Computed values

RbPbYO3 [P21/m, no. 11] by r²SCAN+rVV10 shifted to the HSE06 gap -> E_onset (direct absorption, α = 1/μm) 4.09 eV, calculated excess of the optical onset over the energy gap 0.15 eV, E_onset (direct absorption, α = 10/μm) 4.53 eV, direct absorption coefficient at 589 nm 0.00 per μm, theoretical maximum power conversion efficiency of a 0.5 μm thick solar cell from direct absorption 0.0 %
ZnNiSnF6 [P312, no. 149] by r²SCAN+U shifted to the HSE06 gap -> E_onset (direct absorption, α = 1/μm) 4.84 eV, calculated excess of the optical onset over the energy gap 0.06 eV, E_onset (direct absorption, α = 10/μm) 5.15 eV, direct absorption coefficient at 589 nm 0.00 per μm, theoretical maximum power conversion efficiency of a 0.5 μm thick solar cell from direct absorption 0.0 %
BaAc2PtO5 [P4/mbm, no. 127] by r²SCAN shifted to the HSE06 gap -> E_onset (direct absorption, α = 1/μm) 3.99 eV, calculated excess of the optical onset over the energy gap 0.38 eV, E_onset (direct absorption, α = 10/μm) 4.13 eV, direct absorption coefficient at 589 nm 0.00 per μm, theoretical maximum power conversion efficiency of a 0.5 μm thick solar cell from direct absorption 0.0 %
RbYHgS3 [Cmcm] by r²SCAN+rVV10 shifted to the HSE06 gap -> E_onset (direct absorption, α = 1/μm) 3.01 eV, calculated excess of the optical onset over the energy gap 0.05 eV, E_onset (direct absorption, α = 10/μm) 3.87 eV, direct absorption coefficient at 589 nm 0.00 per μm, theoretical maximum power conversion efficiency of a 0.5 μm thick solar cell from direct absorption 4.4 %
Bi5O7I [C2/m, no. 12] by r²SCAN shifted to the HSE06 gap+SOC -> E_onset (direct absorption, α = 1/μm) 3.37 eV, calculated excess of the optical onset over the energy gap 0.06 eV, E_onset (direct absorption, α = 10/μm) 3.64 eV, direct absorption coefficient at 589 nm 0.00 per μm, theoretical maximum power conversion efficiency of a 0.5 μm thick solar cell from direct absorption 1.8 %
SrReN3 [C2/c, no. 15] by r²SCAN shifted to the HSE06 gap -> E_onset (direct absorption, α = 1/μm) 3.08 eV, calculated excess of the optical onset over the energy gap 0.07 eV, E_onset (direct absorption, α = 10/μm) 3.13 eV, direct absorption coefficient at 589 nm 0.00 per μm, theoretical maximum power conversion efficiency of a 0.5 μm thick solar cell from direct absorption 3.6 %
C18H14Cl2CoN2 [P2/c] by r²SCAN+rVV10 shifted to the HSE06 gap -> E_onset (direct absorption, α = 1/μm) 3.61 eV, calculated excess of the optical onset over the energy gap 0.03 eV, E_onset (direct absorption, α = 10/μm) 3.63 eV, direct absorption coefficient at 589 nm 0.00 per μm, theoretical maximum power conversion efficiency of a 0.5 μm thick solar cell from direct absorption 0.5 %
RbTlClF [P3m1, no. 156] by r²SCAN+rVV10 shifted to the HSE06 gap -> E_onset (direct absorption, α = 1/μm) 4.74 eV, calculated excess of the optical onset over the energy gap 0.09 eV, E_onset (direct absorption, α = 10/μm) 4.82 eV, direct absorption coefficient at 589 nm 0.00 per μm, theoretical maximum power conversion efficiency of a 0.5 μm thick solar cell from direct absorption 0.0 %
BaSCl [Immm, no. 71] by r²SCAN+rVV10 shifted to the HSE06 gap -> E_onset (direct absorption, α = 1/μm) 5.18 eV, calculated excess of the optical onset over the energy gap 1.75 eV, E_onset (direct absorption, α = 10/μm) 5.39 eV, direct absorption coefficient at 589 nm 0.00 per μm, theoretical maximum power conversion efficiency of a 0.5 μm thick solar cell from direct absorption 0.1 %
PtGa2Br8 [C2/m] by r²SCAN+rVV10 shifted to the HSE06 gap -> E_onset (direct absorption, α = 1/μm) 3.43 eV, calculated excess of the optical onset over the energy gap 0.16 eV, E_onset (direct absorption, α = 10/μm) 4.11 eV, direct absorption coefficient at 589 nm 0.00 per μm, theoretical maximum power conversion efficiency of a 0.5 μm thick solar cell from direct absorption 1.3 %
Rb2NaLaCl6 [P21/c] by r²SCAN+rVV10 shifted to the HSE06 gap -> E_onset (direct absorption, α = 1/μm) 6.91 eV, calculated excess of the optical onset over the energy gap 0.09 eV, E_onset (direct absorption, α = 10/μm) 6.95 eV, direct absorption coefficient at 589 nm 0.00 per μm, theoretical maximum power conversion efficiency of a 0.5 μm thick solar cell from direct absorption 0.0 %
C19H31ClN2O [P1, no. 1] by r²SCAN+rVV10 shifted to the HSE06 gap -> E_onset (direct absorption, α = 1/μm) 5.78 eV, calculated excess of the optical onset over the energy gap 0.08 eV, E_onset (direct absorption, α = 10/μm) 6.06 eV, direct absorption coefficient at 589 nm 0.00 per μm, theoretical maximum power conversion efficiency of a 0.5 μm thick solar cell from direct absorption 0.0 %
Sr4Nb2O9 [P63/m, no. 176] by r²SCAN shifted to the HSE06 gap -> E_onset (direct absorption, α = 1/μm) 5.56 eV, calculated excess of the optical onset over the energy gap 0.14 eV, E_onset (direct absorption, α = 10/μm) 6.06 eV, direct absorption coefficient at 589 nm 0.00 per μm, theoretical maximum power conversion efficiency of a 0.5 μm thick solar cell from direct absorption 0.0 %
Zn3CoAl8O16 [P-4m2, no. 115] by r²SCAN+U shifted to the HSE06 gap -> E_onset (direct absorption, α = 1/μm) 5.27 eV, calculated excess of the optical onset over the energy gap 0.23 eV, E_onset (direct absorption, α = 10/μm) 6.26 eV, direct absorption coefficient at 589 nm 0.00 per μm, theoretical maximum power conversion efficiency of a 0.5 μm thick solar cell from direct absorption 0.0 %
CsBa2Cr2F11 [I4/mmm, no. 139] by r²SCAN+U shifted to the HSE06 gap -> E_onset (direct absorption, α = 1/μm) 6.88 eV, calculated excess of the optical onset over the energy gap 0.99 eV, E_onset (direct absorption, α = 10/μm) 6.91 eV, direct absorption coefficient at 589 nm 0.00 per μm, theoretical maximum power conversion efficiency of a 0.5 μm thick solar cell from direct absorption 0.0 %
C26H32N2O2 [P1, no. 1] by r²SCAN+rVV10 shifted to the HSE06 gap -> E_onset (direct absorption, α = 1/μm) 3.26 eV, calculated excess of the optical onset over the energy gap 0.01 eV, E_onset (direct absorption, α = 10/μm) 3.27 eV, direct absorption coefficient at 589 nm 0.00 per μm, theoretical maximum power conversion efficiency of a 0.5 μm thick solar cell from direct absorption 1.2 %
CoTaO4 [P2/c, no. 13] by r²SCAN+U shifted to the HSE06 gap -> E_onset (direct absorption, α = 1/μm) 3.50 eV, calculated excess of the optical onset over the energy gap 0.27 eV, E_onset (direct absorption, α = 10/μm) 3.81 eV, direct absorption coefficient at 589 nm 0.00 per μm, theoretical maximum power conversion efficiency of a 0.5 μm thick solar cell from direct absorption 1.3 %
Cs2RbK(TeO3)2 [P-3m1] by r²SCAN shifted to the HSE06 gap -> E_onset (direct absorption, α = 1/μm) 4.81 eV, calculated excess of the optical onset over the energy gap 0.14 eV, E_onset (direct absorption, α = 10/μm) 4.87 eV, direct absorption coefficient at 589 nm 0.00 per μm, theoretical maximum power conversion efficiency of a 0.5 μm thick solar cell from direct absorption 0.0 %
CaCdUF8 [I-4m2, no. 119] by r²SCAN+U shifted to the HSE06 gap -> E_onset (direct absorption, α = 1/μm) 5.23 eV, calculated excess of the optical onset over the energy gap 1.79 eV, E_onset (direct absorption, α = 10/μm) 6.96 eV, direct absorption coefficient at 589 nm 0.00 per μm, theoretical maximum power conversion efficiency of a 0.5 μm thick solar cell from direct absorption 0.1 %
YIn2GaS6 [C2/c, no. 15] by r²SCAN+rVV10 shifted to the HSE06 gap -> E_onset (direct absorption, α = 1/μm) 3.07 eV, calculated excess of the optical onset over the energy gap 0.32 eV, E_onset (direct absorption, α = 10/μm) 3.46 eV, direct absorption coefficient at 589 nm 0.00 per μm, theoretical maximum power conversion efficiency of a 0.5 μm thick solar cell from direct absorption 4.8 %
potassium tetrabromoaluminate (KAlBr4) [Pnna, no. 52] by r²SCAN+rVV10 shifted to the HSE06 gap -> E_onset (direct absorption, α = 1/μm) 5.73 eV, calculated excess of the optical onset over the energy gap 0.31 eV, E_onset (direct absorption, α = 10/μm) 6.46 eV, direct absorption coefficient at 589 nm 0.00 per μm, theoretical maximum power conversion efficiency of a 0.5 μm thick solar cell from direct absorption 0.0 %
Li4(OH)3I [P21/m, no. 11] by r²SCAN shifted to the HSE06 gap -> E_onset (direct absorption, α = 1/μm) 5.62 eV, calculated excess of the optical onset over the energy gap 0.02 eV, E_onset (direct absorption, α = 10/μm) 6.14 eV, direct absorption coefficient at 589 nm 0.00 per μm, theoretical maximum power conversion efficiency of a 0.5 μm thick solar cell from direct absorption 0.0 %
Na2MnGe2S6 [Cc] by r²SCAN shifted to the HSE06 gap -> E_onset (direct absorption, α = 1/μm) 3.28 eV, calculated excess of the optical onset over the energy gap 0.08 eV, E_onset (direct absorption, α = 10/μm) 4.29 eV, direct absorption coefficient at 589 nm 0.00 per μm, theoretical maximum power conversion efficiency of a 0.5 μm thick solar cell from direct absorption 2.2 %
RbTlTiO3 [Cmcm, no. 63] by r²SCAN shifted to the HSE06 gap -> E_onset (direct absorption, α = 1/μm) 4.34 eV, calculated excess of the optical onset over the energy gap 0.19 eV, E_onset (direct absorption, α = 10/μm) 4.65 eV, direct absorption coefficient at 589 nm 0.00 per μm, theoretical maximum power conversion efficiency of a 0.5 μm thick solar cell from direct absorption 0.0 %